Computed values

| Compound | Space group | Case | Theory | Remark | Defect formation energy [eV] |
|---|---|---|---|---|---|
| Y2ScAs2 (yttrium scandium arsenide) | P4/mbm | neutral missing yttrium atom (VY), 30-atom supercell, elemental reference states | MACE-MPA-0 (machine-learned potential) | - | 2.30 |
| Y3PtAl3Si2 (yttrium platinum aluminum silicide) | P-62m | neutral native yttrium interstitial (Y_i), 27-atom supercell, elemental reference states | optB88-vdW | doubtful: it includes the strain energy of another functional's geometry | 5.88 |
| BaBe2N2 (barium beryllium nitride) | I4/mcm | neutral native nitrogen interstitial (N_i), 30-atom supercell, elemental reference states | SevenNet-0+D3(BJ) (machine-learned potential) | - | 1.22 |
| HgZn3STe3 | P3m1 | neutral antisite mercury on the sulfur sublattice (HgS), 32-atom supercell, elemental reference states | r²SCAN | - | 3.17 |
| Mg2Au2Ag intermetallic | P4/mbm | neutral antisite gold on the magnesium sublattice (AuMg), 30-atom supercell, elemental reference states | GGA-PBEsol | - | 1.06 |
| LiBaBi intermetallic | P4/nmm | neutral missing bismuth atom (VBi), 24-atom supercell, elemental reference states | HSE | doubtful: it includes the strain energy of another functional's geometry | 3.71 |
| Au2AgInSb | P3m1 | neutral Ag-on-Sb antisite, 30-atom cell, from the pure elements | HSE | doubtful: it includes the strain energy of another functional's geometry | 0.13 |
| NbMoSn2S8 (niobium molybdenum tin sulfide) | Pmm2 | neutral missing sulfur atom (VS) (next to 1 Nb and 2 Sn), 24-atom supercell, elemental reference states | LAK | doubtful: it includes the strain energy of another functional's geometry | -0.14 |
| magnesium metavanadate | C2/m | neutral missing magnesium atom (Va_Mg), 54-atom supercell, elemental reference states | GGA-PBEsol | - | 9.37 |
| TiWMoAl9 intermetallic | Fmm2 | neutral missing aluminum atom (VAl) (next to 8 Al, 2 Mo and 2 W), 36-atom supercell, elemental reference states | r2SCAN+SOC | doubtful: it includes the strain energy of another functional's geometry | 1.11 |
| wurtzite-stannite Cu2MnGeSe4 | - | neutral fluorine interstitial (F_i), 32-atom supercell, elemental reference states | GGA-PBEsol | - | -2.31 |
| ScIn6AlN8 | C2/m | neutral In vacancy (site 2 of 3), 32-atom cell, from the pure elements | HSE | doubtful: it includes the strain energy of another functional's geometry | 5.23 |
| Y4SnC2Bi | P-6m2 | neutral missing yttrium atom (VY) (site 2 of 2), 32-atom supercell, elemental reference states | HSE | doubtful: it includes the strain energy of another functional's geometry | 5.44 |
| V3NiO8 (vanadium nickel oxide) | C2 | neutral missing oxygen atom (Va_O) (site 1 of 4), 24-atom supercell, elemental reference states | GGA-PBEsol | - | 5.03 |
| CdSiAsP | I2_12_12_1 | neutral antisite arsenic on the phosphorus sublattice (AsP), 32-atom supercell, elemental reference states | r2SCAN+D3(BJ)+SOC | doubtful: it includes the strain energy of another functional's geometry | 0.15 |
| InGaAl2N4 (indium gallium aluminum nitride) | P3m1 | neutral missing nitrogen atom (VN) (site 5 of 8), 48-atom supercell, elemental reference states | N12 | doubtful: it includes the strain energy of another functional's geometry | 4.69 |
| Sc6As5Se | C2/m | neutral native scandium interstitial (Sc_i), 36-atom supercell, elemental reference states | SevenNet-l3i5 (machine-learned potential) | - | 2.68 |
| CaPt2 intermetallic | P6_3/mmc | neutral boron interstitial (B_i), supercell size: 36 atoms, chemical potential limit: Pt-rich | PET-OMat-S (machine-learned potential) | - | 0.68 |
| LaAuAs (lanthanum gold arsenide) | P3m1 | neutral missing lanthanum atom (VLa), 27-atom supercell, elemental reference states | SevenNet-l3i5 (machine-learned potential) | - | 2.95 |
| MgHf4InN2 (magnesium hafnium indium nitride) | P-6m2 | neutral antisite hafnium on the indium sublattice (HfIn), 32-atom supercell, elemental reference states | HSE | doubtful: it includes the strain energy of another functional's geometry | 0.86 |
| Nb2Mo4IrAl intermetallic | Pm | neutral missing aluminum atom (VAl), 32-atom supercell, elemental reference states | mBEEF | doubtful: it includes the strain energy of another functional's geometry | 4.02 |
| IrAu2Zn5 intermetallic | C2/m | neutral antisite iridium on the zinc sublattice (IrZn) (next to 4 Ir and 8 Zn), 32-atom supercell, elemental reference states | MACE-MPA-0 (machine-learned potential) | - | -0.12 |
| NaGaAs (sodium gallium arsenide) | C2/m | neutral missing gallium atom (VGa), 36-atom supercell, elemental reference states | r²SCAN | - | 1.93 |
| Sr2LaNbN4 | Pmn21 | neutral Sr interstitial, 32-atom cell, from the pure elements | r²SCAN | doubtful | 3.34 |
| Rh2Ga5 intermetallic | P-1 | neutral antisite gallium on the rhodium sublattice (GaRh), supercell size: 28 atoms, chemical potential limit: Rh-rich | SevenNet-l3i5 (machine-learned potential) | - | 2.56 |
| Cs2BaSn2Te4 | C2/m | neutral Te vacancy (7-fold site), 27-atom cell, from the pure elements | GGA-PBEsol | - | 1.93 |
| Zr3Ti4NiSi8 (zirconium titanium nickel silicide) | Pm | neutral missing silicon atom (VSi) (site 1 of 8), 32-atom supercell, elemental reference states | GGA-PBEsol | - | 3.12 |
| Y2Ir5P2 (yttrium iridium phosphide) | P4/mmm | neutral native phosphorus interstitial (P_i), 36-atom supercell, elemental reference states | PET-OMat-S (machine-learned potential) | - | 3.45 |
| MgH6Cu3O6Cl2 | P-3m1 | neutral missing copper atom (VCu), 36-atom supercell, elemental reference states | PET-OMat-S (machine-learned potential) | - | 2.08 |
| titanium orthosilicate | P6_3mc | neutral copper interstitial (Cu_i), 36-atom supercell, elemental reference states | mBEEF | doubtful: it includes the strain energy of another functional's geometry | 3.21 |
| YPt5As (yttrium platinum arsenide) | P4/mmm | neutral antisite platinum on the arsenic sublattice (PtAs), 28-atom supercell, elemental reference states | SCAN+rVV10 | doubtful: it includes the strain energy of another functional's geometry | 1.81 |
| LaIr2Zn2B | P4/mmm | neutral La vacancy, 24-atom cell, from the pure elements | HSE | doubtful: it includes the strain energy of another functional's geometry | 3.84 |